Simulation summary

DFT (r2SCAN) gives Al₄HfC₄ (P6₃mc, hexagonal) a mean atomic volume of 11.7 A^3/atom.
DFT (r2SCAN) gives La₃O₇N (Cmmm, orthorhombic) a net magnetization of 0.00 μ_B/atom.